{"compound": "TaWNi", "space_group": "P4/nmm, #129", "method": "DFT (PBE)", "calculated band gap [eV]": 0.0}
{"compound": "NaNiAs", "space_group": "P63/mmc, #194", "method": "DFT (r2SCAN)", "calculated band gap [eV]": 0.0}
{"compound": "aluminum tetraoxycarbide", "space_group": "Cmc21, #36", "method": "hybrid DFT (HSE06)", "calculated band gap [eV]": 4.7}
{"compound": "LiOCN", "space_group": "R3m", "method": "hybrid DFT (HSE06)", "calculated band gap [eV]": 6.3}
{"compound": "Na2MgSi5O12", "space_group": "C2, #5", "method": "hybrid DFT (HSE06)", "calculated band gap [eV]": 6.8}
{"compound": "Ba3Sr3Ta2O11", "space_group": "P1, #1", "method": "hybrid DFT (HSE06)", "calculated band gap [eV]": 4.6}
{"compound": "Rb4Cu4Br7Cl4", "space_group": "P4/mmm", "method": "r²SCAN+rVV10", "calculated band gap [eV]": 0.0}
{"compound": "Co2GaS3Cl", "space_group": "Cm, #8", "method": "DFT (r2SCAN)", "calculated band gap [eV]": 1.3}
{"compound": "BaPtTeO6", "space_group": "P312, #149", "method": "hybrid DFT (HSE06)", "calculated band gap [eV]": 4.0}
{"compound": "KCuAu2S2", "space_group": "P2/c, #13", "method": "hybrid DFT (HSE06)", "calculated band gap [eV]": 2.1}
{"compound": "Ba4Hf3S10", "space_group": "I4/mmm, #139", "method": "DFT (r2SCAN)", "calculated band gap [eV]": 1.0}
{"compound": "LaBiAs", "space_group": "P4/nmm, #129", "method": "DFT (r2SCAN)", "calculated band gap [eV]": 0.0}
{"compound": "KMgScSe3", "space_group": "R3m, #160", "method": "r²SCAN+rVV10", "calculated band gap [eV]": 1.9}
{"compound": "K2Au2SnS4", "space_group": "Fddd, #70", "observed": "K2Au2SnS4 (triclinic, P-1): band gap 2.75 eV", "method": "hybrid DFT (HSE06)", "calculated band gap [eV]": 2.9}
{"compound": "Ag7ZrF15", "space_group": "R3m, #160", "method": "DFT (r2SCAN)", "calculated band gap [eV]": 0.0}
{"compound": "AgHgSI", "space_group": "P2/m", "method": "hybrid DFT (HSE06)", "calculated band gap [eV]": 2.1}